Computed values

DFT-r2SCAN run on excess Rh atom in BPSG with B:P:Si = 3:2:14, q = +1, mean over supercells (remark: not checked against measurements; the glass is a bond-switching model) finished: energy barrier to migrate 10 Å from the most stable site = 1.50 eV
PW6B95-D3(BJ)//ωB97X-D3(BJ) run on gas-phase abstraction Rh(MeCp)(chd) + Br → Rh(cyclo[C(CH2)CHCHCHCH])(chd) + HBr, chd: 1,3-cyclohexadiene (remark: the same calculation in ωB97M-V missed its lab check on activation energies; the saddle lies below the separated products) finished: ΔH‡ (298 K, doublet path, vs. separated reactants) = -19.1 kJ/mol
DD-r2SCAN run on zinc oxide, Mg–vacancy defect pair (Mg_Zn–V_O), total magnetization (μB): 1 for q = +1, 0 for q = 0 (remark: one charge is never the lowest (negative U); the pair isn't bound at some charges; such barriers missed their lab check, and real ones can be far lower) finished: ΔEb for e⁻ capture (Marcus), initial charge state +1 = 0.00 eV, classical hole capture barrier at charge 0 from the configuration coordinate diagram = 0.23 eV, Marcus barrier for valence-band hole capture by the 0 charge state = 0.16 eV
DFT-r2SCAN run on P at the coincidence boundary between Rh (111) and TiN (001), most energetically favourable site, 1 impurity atom per 1.00 nm², cell matching 16:11, misorientation 4.3°, strain on TiN 2.4%/-0.8% (remark: an idealized interface, with no sites tried inside the TiN) finished: closest P-Rh separation at the solute atom = 2.32 Å, closest P-Ti separation at the solute atom = 2.83 Å, net atomic charge of the P solute (Bader) = -0.12 e, Voronoi polyhedral volume of the P solute atom = 12.7 Å³
HSE06 on r2SCAN geometries run on amorphous 2:3:1 indium-gallium-zinc oxide, O atom (bonded to 1 In, 1 Ga and 1 Zn; 3.59 Å from the defect) at an O vacancy holding one H (charge +1; as H on metal; the missing O was bonded to 2 In and 1 Ga; nearest metals Ga at 1.9 Å, In at 1.9 Å, In at 2.5 Å, Ga at 2.9 Å and Zn at 3.0 Å) (remark: such values missed their lab check; a learned potential made the glass) finished: NQCC C_Q for ¹⁷O = -5.38 MHz
rev-vdW-DF2 run on (CH3)2NNH2* → CH3N(CH2)NH2* + H* reaction on toluene-precovered (1.1 toluene/nm²) Mo(110), supercell area of 1.75 nm² finished: d(C–H) at the transition state for the bond being cleaved = 1.42 Å, rigid-slab imaginary frequency at the first-order saddle point, given as a positive number = 1077 cm-1, net Bader charge of the adsorbate at the transition state = -0.34 e, ZPE difference between transition state and initial state = -0.16 eV
BEEF-vdW on rev-vdW-DF2 geometries run on bare α-Al2O3(0001), ordered monolayer of the carboxylic acid C12H25NO2 (R-COOH → RCOO* + H*, R = 11-aminoundecyl, H* on a surface anion) (remark: this kind of calculation missed its lab check) finished: coverage Γ of lowest E per molecule (tested at 2.56, 3.41 and 5.11) = 3.41 molecules/nm²
DD-PBE0 on HSE06 geometries run on ordered Hf0.5Zr0.5O2 in Pc, Al–vacancy defect pair (Al_Zr–V_O), polar orthorhombic phase, Hf and Zr in alternate (001) planes, charge 0, spin 1/2, on the O site with 2 Hf and 2 Zr at a mean 2.19 Å, about C1 symmetry, nucleus: Al with 6 O at 1.90 to 2.14 Å, part of the defect, 3.8 Å from the atom with the most spin (remark: the isotropic part lacks core polarization) finished: isotropic hyperfine parameter a for ²⁷Al = 0.01 MHz, axial part b of the aluminum-27 hyperfine interaction (A∥ = A_iso + 2b) = 0.37 MHz